Computed values

calcium zinc phosphide (Ca$_2$ZnP$_2$) in Cmc2$_1$
functional: r2SCAN meta-GGA
ΔH$_f$: -1.16 eV atom⁻¹

ZrAl31Bi16Sb16 in C2, (30-1) surface
functional: r2SCAN+rVV10
surface energy σ: 0.64 J/m²

lanthanum nickel silicide (La$_3$Ni$_4$Si$_4$) in Immm
functional: DFT (PBEsol)
mean atomic volume: 17.9 Å^3/atom

CaPd2Cu3 in P6/mmm, (11-21) surface
functional: r2SCAN meta-GGA
surface energy σ: 1.36 J/m²

Sc-In compound Sc$_2$In in P6$_3$/mmc
functional: r2SCAN meta-GGA
calculated density: 4.92 g/cm^3
energy relative to the most stable decomposition products: -31 meV per atom
crystal binding energy relative to isolated atoms: 3.96 eV atom⁻¹
DOS(E$_F$): 0.88 per eV per atom

palladium selenide (Pd$_3$Se$_8$) in R$\bar{3}$, (10$\bar{1}$1) slab
functional: RPBE
remark: relaxed again to a volume 8% larger than its try's
RPBE adsorption energy of H: 0.05 eV
RPBE adsorption energy of O: 1.89 eV
RPBE adsorption energy of H relative to that of O: -1.83 eV

LiMnO(AsO4) in P-1
functional: r2SCAN+U+rVV10
bulk modulus K: 106 GPa

copper cadmium aluminum telluride (CuCd$_2$AlTe$_4$) in I$\bar{4}$2m
functional: r2SCAN meta-GGA
mean atomic volume: 31.1 Å^3/atom

barium niobium nitride (Ba$_2$NbN$_3$) in C2/c
functional: r2SCAN meta-GGA
ΔH$_f$: -1.26 eV atom⁻¹

MgHfN2 in R-3m, no spin
functional: r2SCAN meta-GGA
mean atomic volume: 11.2 Å^3/atom

AgF$_6$P in Fm$\bar{3}$m, (100) slab
functional: r2SCAN+rVV10
remark: about 0.5 eV less on a face of like energy; the crystal distorts in a learned potential
electron affinity at the semilocal level: 3.74 eV
VBM depth below vacuum (semi-local functional): 7.53 eV

Ti-Nb-Ga compound Ti$_2$NbGa in Cmcm, (010) slab
functional: r2SCAN meta-GGA
surface energy σ: 2.12 J/m²